* monoclinic InAl$_3$N$_2$Sb$_2$ [Cm]: HSEsol mean density of states in a window of roughly ±0.2 eV centred on E$_F$ 0.117 states/eV per atom